Formula  System  Method  Remark  Centroid of the second-lowest Sc d resonance in the conduction band, measured from the valence band maximum [eV]  Minimum energy of the second-lowest Sc d band within the conduction band, measured from the valence-band edge [eV]  Upper band edge of the 2nd-lowest Sc d level in the CB above the VB edge [eV]  Electron filling of the second-lowest Sc d-derived level in the conduction band [%]  Percentage of the second-lowest Sc d level in the conduction band residing on the Sc atom [%]
Sc-doped InAs (F-43m, 2.8×10²⁰ cm⁻³, 1.56% of In sites substituted)  without spin-orbit coupling, r2SCAN+rVV10 cell size and shape kept as before doping, periodically spaced neutral dopants  LAK on r2SCAN geometries  not checked against measurements  2.40  2.36  2.56  0.0  44